{"formula": "alpha-Sn", "sg": "Fd3̄m", "case": "Pt_Sn, 1-in-32 replacement", "xc": "LDA", "remark": "doubtful: it includes the strain energy of another functional's geometry", "ΔE_sub [eV]": 0.47}
{"formula": "Ca4TiN4", "sg": "P-1", "case": "Ta substituting for Ti, 1 in 4", "xc": "MACE-MPA-0+D3(BJ) (machine-learned potential)", "ΔE_sub [eV]": -0.23}
{"formula": "Sr2CuO3", "sg": "Immm", "xc": "PBEsol", "E_f [eV atom⁻¹]": -2.19}
{"formula": "Ge₂As₂Te₅", "sg": "P3̄m1", "case": "Cd_Ge, 1-in-8 replacement", "xc": "CAM-B3LYP", "computed widest band gap in the vicinity of the Fermi level [eV]": 2.553, "computed E_LUMO − E_HOMO [eV]": 2.553}
{"formula": "BaMg₂AgZn", "sg": "I4mm", "case": "Au_Ag, 1-in-9 replacement", "xc": "HSE06", "ΔE_sub [eV]": -0.96}
{"formula": "Fe₂P₂O₇", "sg": "C2/m", "case": "Ge_P, 1-in-6 replacement", "xc": "r2SCAN+rVV10", "remark": "doubtful: the reference from which the result counts may be unsound", "ΔE_sub [eV]": 0.59}
{"formula": "ordered Sn₀.₂₅Si₀.₂₅Ge₀.₅", "sg": "Pmc2₁", "case": "neutral Si_Ge (site 2 of 2), 32-atom cell, μ_i = μ_i(pure element)", "xc": "r2SCAN", "defect formation enthalpy ΔH_f [eV]": 0.13}
{"formula": "LiLa2FeO6", "sg": "R-3", "xc": "HLE16", "remark": "not the ground state", "largest local spin magnetic moment μ_spin [μ_B]": 2.854}
{"formula": "TiPd2Sn", "sg": "I4/mmm", "case": "(100) surface, 6.4 Å film", "xc": "PBEsol", "surface energy γ [J m⁻²]": 1.64}
{"formula": "Ti₄InGeC₂(112̄0) slab", "sg": "P6̄m2", "case": "film thickness 4.6 Å", "xc": "r2SCAN", "surface energy γ [J m⁻²]": 2.31}
{"formula": "AgInS₂(100) slab", "sg": "Pmn2₁", "case": "film thickness 6.2 Å", "xc": "BEEF-vdW", "EA [eV]": 4.69}
{"formula": "Ni₃ZnSi₂", "sg": "P6/mmm", "case": "Al_Ni, 1-in-18 replacement", "xc": "HSE06", "density of electronic states g(E) within roughly 0.4 eV on either side of the Fermi level [states/eV per atom]": 0.260}
{"formula": "rhombohedral Bi₂Se₃", "case": "Te_Se (6-fold site), 1-in-21 replacement", "xc": "r2SCAN+D3(BJ)-ATM", "ΔE_sub [eV]": 0.56}
{"formula": "ScAuIn", "sg": "P6̄2m", "xc": "HSE06", "density of electronic states g(E) within roughly 0.4 eV on either side of the Fermi level [states/eV per atom]": 0.255}
{"formula": "Mg₂GeO₄", "sg": "P3̄m1", "xc": "r2SCAN+D3(BJ)", "effective mass of electrons [m0]": 0.40}
{"formula": "MgNbCo2", "sg": "Fm-3m", "case": "(110) surface, 4.2 Å film", "xc": "r2SCAN", "net spin moment [Bohr magnetons per atom]": 0.28}